Calculated properties

Q: What does r²SCAN+rVV10 on rev-vdW-DF2 geometries give for an ordered monolayer of the phosphonic acid C6H7O3P (R-PO(OH)2 → RPO3* + H2, R = phenyl) on bare (110) surface of RuAl (3.19 molecules per nm², 2 per cell) (remark: this kind of calculation missed its lab check; r2SCAN+rVV10's magnetism here may be an artefact; such changes were mostly too negative; the molecules pull a cation off the surface, and may etch it)?
A: The change in work function on coating is -1.59 eV.

Task: estimate the BEEF-vdW on rev-vdW-DF2 geometries result for an ordered monolayer of the phosphonic acid C7H9O3P (R-PO(OH)2 → RPO3H* + H*, R = benzyl, H* on a surface anion) on unpassivated (110) face of rutile-structured TiO2 (2.61 molecules per nm², 1 per cell) (remark: this kind of calculation missed its lab check; sensitive to the slab's thickness; such changes were mostly too negative).
Answer: change in work function on coating (the step in the vacuum level, with no band bending) -1.16 eV

Task: estimate the optB88-vdW on rev-vdW-DF2 geometries result for an ordered monolayer of the phosphonic acid C11H25O3P (R-PO(OH)2 → RPO3H* + ½ H2, R = undecyl) on bare Al(111) substrate (4.15 molecules per nm², 2 per cell) (remark: this kind of calculation missed its lab check; such changes were mostly too negative; noisy by about 0.05 eV; a thicker slab binds a little more weakly).
Answer: change in work function on coating -1.70 eV

Q: What does optB88-vdW on rev-vdW-DF2 geometries give for an ordered monolayer of the phosphonic acid C6H6F9O3P (R-PO(OH)2 → RPO3H* + ½ H2, R = 1H,1H,2H,2H-perfluorohexyl) on bare Au(111) substrate (2.75 molecules per nm², 1 per cell) (remark: this kind of calculation missed its lab check; such changes were mostly too negative; noisy by about 0.05 eV; without the herringbone reconstruction)?
A: The change in work function on coating is 0.80 eV.

Task: estimate the rev-vdW-DF2 result for an ordered monolayer of the carboxylic acid C7H6O2 (R-COOH → RCOO* + H*, R = phenyl, H* on a surface anion) on clean h-La2O3(0001) surface (4.99 molecules per nm², 2 per cell) (remark: this kind of calculation missed its lab check; such changes were mostly too negative; includes a rearrangement of the surface).
Answer: change in work function on coating (the step in the vacuum level, with no band bending) -0.88 eV

Task: estimate the r²SCAN+rVV10 on rev-vdW-DF2 geometries result for an ordered monolayer of the phosphonic acid C11H25O4P (R-PO(OH)2 → RPO3H* + ½ H2, R = 11-hydroxyundecyl) on bare Rh(111) substrate (4.02 molecules per nm², 1 per cell) (remark: this kind of calculation missed its lab check; such changes were mostly too negative).
Answer: change in work function on coating -1.56 eV

Task: estimate the BEEF-vdW on rev-vdW-DF2 geometries result for an ordered monolayer of the alcohol C18H38O (R-OH → RO* + H*, R = octadecyl, H* on a surface anion) on Al2O3(1-102) (α phase, clean surface) (2.74 molecules per nm², 2 per cell) (remark: this kind of calculation missed its lab check; such changes were mostly too negative).
Answer: change in work function on coating (the step in the vacuum level, with no band bending) -0.54 eV

Task: estimate the optB88-vdW on rev-vdW-DF2 geometries result for an ordered monolayer of the alkyne C12H5F17 (R-C≡CH → RCC* + ½ H2, R = 1H,1H,2H,2H-perfluorodecyl) on bare Ni(111) substrate (2.4 molecules per nm², 1 per cell) (remark: this kind of calculation missed its lab check; such changes were mostly too negative; noisy by about 0.05 eV).
Answer: change in work function on coating -0.79 eV

Q: What does optB88-vdW on rev-vdW-DF2 geometries give for an ordered monolayer of the carboxylic acid C12H24O3 (R-COOH → RCOO* + H*, R = 11-hydroxyundecyl, H* on a surface anion) on bare (001) surface of the monoclinic polymorph of HfO2 (2.53 molecules per nm², 2 per cell) (remark: this kind of calculation missed its lab check; such changes were mostly too negative; the surface may rebuild to a lower form; includes a rearrangement of the surface)?
A: The change in work function on coating (the step in the vacuum level, with no band bending) is -1.72 eV.

Q: What does optB88-vdW on rev-vdW-DF2 geometries give for an ordered monolayer of the amine C12H27N (R-NH2 → RNH2*, R = dodecyl) on bare Pt(111) substrate (4.28 molecules per nm², 2 per cell) (remark: this kind of calculation missed its lab check; such changes were mostly too negative; noisy by about 0.05 eV)?
A: The change in work function on coating is -3.42 eV.

Q: What does r²SCAN+rVV10 on rev-vdW-DF2 geometries give for an ordered monolayer of the thiol C12H26S (R-SH → RS* + H*, R = dodecyl, H* on a surface anion) on bare β-Ga2O3(010) (1.46 molecules per nm², 1 per cell) (remark: this kind of calculation missed its lab check; such changes were mostly too negative)?
A: The change in work function on coating (the step in the vacuum level, with no band bending) is -1.34 eV.

Q: What does rev-vdW-DF2 give for an ordered monolayer of the thiol C11H25NS (R-SH → RS* + ½ H2, R = 11-aminoundecyl) on bare Ag(111) (4.63 molecules per nm², 1 per cell) (remark: this kind of calculation missed its lab check; without the metal adatoms that real thiolates bind; such changes were mostly too negative)?
A: The change in work function on coating is -1.07 eV.

Task: estimate the r²SCAN+rVV10 on rev-vdW-DF2 geometries result for an ordered monolayer of the carboxylic acid C8H8O2 (R-COOH → RCOO* + ½ H2, R = benzyl) on bare Ir(111) (5.24 molecules per nm², 2 per cell) (remark: this kind of calculation missed its lab check; such changes were mostly too negative).
Answer: change in work function on coating -2.10 eV

Q: What does optB88-vdW on rev-vdW-DF2 geometries give for an ordered monolayer of the phosphonic acid C4H11O3P (R-PO(OH)2 → RPO3H* + H*, R = butyl, H* on a surface anion) on bare rutile SnO2(110) (4.66 molecules per nm², 2 per cell) (remark: this kind of calculation missed its lab check; sensitive to the slab's thickness; such changes were mostly too negative; not every molecule is bonded to the surface; protons moved, so the layer isn't quite the equation's product)?
A: The change in work function on coating (the step in the vacuum level, with no band bending) is -2.17 eV.

Q: What does optB88-vdW on rev-vdW-DF2 geometries give for an ordered monolayer of the amine C10H6F17N (R-NH2 → RNH2*, R = 1H,1H,2H,2H-perfluorodecyl) on bare Co(0001) substrate (3.81 molecules per nm², 2 per cell) (remark: this kind of calculation missed its lab check; such changes were mostly too negative; noisy by about 0.05 eV)?
A: The change in work function on coating is -1.56 eV.

Task: estimate the BEEF-vdW on rev-vdW-DF2 geometries result for an ordered monolayer of the phosphonic acid C4H11O3P (R-PO(OH)2 → RPO3H* + H*, R = butyl, H* on a surface anion) on bare (100) surface of MgO (4.55 molecules per nm², 2 per cell) (remark: this kind of calculation missed its lab check; such changes were mostly too negative; protons moved, so the layer isn't quite the equation's product; the molecules pull a cation off the surface, and may etch it).
Answer: change in work function on coating (the step in the vacuum level, with no band bending) -0.58 eV

Task: estimate the optB88-vdW on rev-vdW-DF2 geometries result for an ordered monolayer of the carboxylic acid C8H8O2 (R-COOH → RCOO* + H*, R = benzyl, H* on a surface anion) on bare monoclinic ZrO2(-111) (2.25 molecules per nm², 1 per cell) (remark: this kind of calculation missed its lab check; such changes were mostly too negative).
Answer: change in work function on coating (the step in the vacuum level, with no band bending) -1.13 eV

Task: estimate the BEEF-vdW on rev-vdW-DF2 geometries result for an ordered monolayer of the amine C12H27N (R-NH2 → RNH2*, R = dodecyl) on bare Re(0001) substrate (5.08 molecules per nm², 1 per cell) (remark: this kind of calculation missed its lab check; such changes were mostly too negative).
Answer: change in work function on coating -3.03 eV

Task: estimate the optB88-vdW on rev-vdW-DF2 geometries result for an ordered monolayer of the sulfonic acid C4H10O3S (R-SO3H → RSO3* + H*, R = butyl, H* on a surface anion) on bare (110) surface of RuO2 (5.1 molecules per nm², 2 per cell) (remark: this kind of calculation missed its lab check; r2SCAN+rVV10's magnetism here may be an artefact; such changes were mostly too negative; noisy by about 0.05 eV; not every molecule is bonded to the surface; without spin, though the layer may be magnetic).
Answer: change in work function on coating 0.36 eV

Task: estimate the r²SCAN+rVV10 on rev-vdW-DF2 geometries result for an ordered monolayer of the carboxylic acid C11H5F17O2 (R-COOH → RCOO* + ½ H2, R = 1H,1H,2H,2H-perfluorodecyl) on bare Pd(111) substrate (3.81 molecules per nm², 1 per cell) (remark: this kind of calculation missed its lab check; r2SCAN+rVV10's magnetism here may be an artefact; such changes were mostly too negative).
Answer: change in work function on coating 0.90 eV

Q: What does optB88-vdW on rev-vdW-DF2 geometries give for an ordered monolayer of the amine C12H27N (R-NH2 → RNH2*, R = dodecyl) on bare tetragonal SrTiO3(001), SrO-ended (4.95 molecules per nm², 3 per cell) (remark: this kind of calculation missed its lab check; such changes were mostly too negative)?
A: The change in work function on coating (the step in the vacuum level, with no band bending) is -0.42 eV.

Q: What does optB88-vdW on rev-vdW-DF2 geometries give for an ordered monolayer of the aminosilane C15H33NSi (O-H* + R-SiMe2(NMe2) → O-SiMe2R* + HNMe2, R = undec-10-enyl) on 4H-SiC(0001), with one OH on each top Si atom (2.44 molecules per nm², 1 per cell) (remark: this kind of calculation missed its lab check; on the hexagonally stacked one of this polytype's two terraces; such changes were mostly too negative; the uncoated slab has two close forms, which differ in work function)?
A: The change in work function on coating (the step in the vacuum level, with no band bending) is -0.01 eV.

Task: estimate the rev-vdW-DF2 result for an ordered monolayer of the carboxylic acid C3H6O2 (R-COOH → RCOO* + ½ H2, R = ethyl) on bare Ta(110) substrate (4.35 molecules per nm², 1 per cell) (remark: this kind of calculation missed its lab check; such changes were mostly too negative; a carboxylate has bent over, and binds through its carbon too).
Answer: change in work function on coating -1.62 eV

Q: What does r²SCAN+rVV10 on rev-vdW-DF2 geometries give for an ordered monolayer of the carboxylic acid C7H6O2 (R-COOH → RCOO* + H*, R = phenyl, H* on a surface anion) on unpassivated (110) face of rutile-structured GeO2 (3.74 molecules per nm², 2 per cell) (remark: this kind of calculation missed its lab check; sensitive to the slab's thickness; such changes were mostly too negative)?
A: The change in work function on coating (the step in the vacuum level, with no band bending) is -2.89 eV.

Task: estimate the r²SCAN+rVV10 on rev-vdW-DF2 geometries result for an ordered monolayer of the phosphonic acid C10H6F17O3P (R-PO(OH)2 → RPO3H* + ½ H2, R = 1H,1H,2H,2H-perfluorodecyl) on bare Cu(110) substrate (3.72 molecules per nm², 2 per cell) (remark: this kind of calculation missed its lab check; such changes were mostly too negative; a thicker slab binds a little more weakly).
Answer: change in work function on coating 1.01 eV

Q: What does BEEF-vdW on rev-vdW-DF2 geometries give for an ordered monolayer of the phosphonic acid C12H24F3O3P (R-PO(OH)2 → RPO3H* + ½ H2, R = 12,12,12-trifluorododecyl) on bare (100) surface of TiN (4.48 molecules per nm², 2 per cell) (remark: this kind of calculation missed its lab check; such changes were mostly too negative)?
A: The change in work function on coating is 2.44 eV.

Q: What does BEEF-vdW on rev-vdW-DF2 geometries give for an ordered monolayer of the carboxylic acid C19H38O2 (R-COOH → RCOO* + ½ H2, R = octadecyl) on bare Ru(0001) substrate (4.54 molecules per nm², 2 per cell) (remark: this kind of calculation missed its lab check; such changes were mostly too negative)?
A: The change in work function on coating is -1.45 eV.

Task: estimate the optB88-vdW on rev-vdW-DF2 geometries result for an ordered monolayer of the alkyne C14H26 (R-C≡CH → RCC* + ½ H2, R = dodecyl) on bare (110) surface of NiAl (3.46 molecules per nm², 2 per cell) (remark: this kind of calculation missed its lab check; such changes were mostly too negative; noisy by about 0.05 eV).
Answer: change in work function on coating -1.34 eV

Task: estimate the optB88-vdW on rev-vdW-DF2 geometries result for an ordered monolayer of the alkene C8H7F9 (Si-H* + R-CH=CH2 → Si-CH2CH2R*, R = 1H,1H,2H,2H-perfluorohexyl) on (111) face of Si with one Si–H bond per top-layer atom (2.61 molecules per nm², 1 per cell) (remark: this kind of calculation missed its lab check; such changes were mostly too negative).
Answer: change in work function on coating (the step in the vacuum level, with no band bending) 0.00 eV

Task: estimate the rev-vdW-DF2 result for an ordered monolayer of the sulfonic acid C10H5F17O3S (R-SO3H → RSO3* + ½ H2, R = 1H,1H,2H,2H-perfluorodecyl) on bare Mo(110) substrate (3.58 molecules per nm², 1 per cell) (remark: this kind of calculation missed its lab check; such changes were mostly too negative).
Answer: change in work function on coating -0.08 eV

Task: estimate the r²SCAN+rVV10 on rev-vdW-DF2 geometries result for an ordered monolayer of the amine C12H27N (R-NH2 → RNH2*, R = dodecyl) on bare (10-10) surface of GaN (3.04 molecules per nm², 1 per cell) (remark: this kind of calculation missed its lab check; such changes were mostly too negative; protons moved, so the layer isn't quite the equation's product).
Answer: change in work function on coating (the step in the vacuum level, with no band bending) -0.69 eV

Q: What does rev-vdW-DF2 give for an ordered monolayer of the carboxylic acid C13H26O2 (R-COOH → RCOO* + ½ H2, R = dodecyl) on bare Ti(0001) substrate (5.39 molecules per nm², 2 per cell) (remark: this kind of calculation missed its lab check; r2SCAN+rVV10's magnetism here may be an artefact; such changes were mostly too negative; a carboxylate has bent over, and binds through its carbon too; without spin, though the layer may be magnetic)?
A: The change in work function on coating is -1.42 eV.